We ran PBE0-D3(BJ) on the gas-phase reaction Rh(acnac)3 → Rh(acnac)2 + acnac (acnac: 4-methylamino-3-penten-2-onato) and found that its d(Rh-N) to the leaving ligand in the reactant is 2.041 Å, its d(Rh-O) to the leaving ligand in the reactant is 2.011 Å, its total WMBO to the leaving ligand is 0.84, its q<sub>Bader</sub>(leaving ligand) in the reactant is -0.46 e and its bond snapping energy (electronic, unrelaxed fragments) is 453 kJ mol⁻¹.